First-principles data

MnCo2Ru (space group P4/mmm)
functional: DFT (r2SCAN)
Mn 3d orbital occupancy per atom: 5.5
centroid of the occupied Mn 3d PDOS (E$_{F}$ = 0): -3.56 eV
Co 3d orbital occupancy per atom: 7.7
centroid of the occupied Co 3d PDOS (E$_{F}$ = 0): -2.99 eV
Ru 4d orbital occupancy per atom: 7.5
centroid of the occupied Ru 4d PDOS (E$_{F}$ = 0): -3.16 eV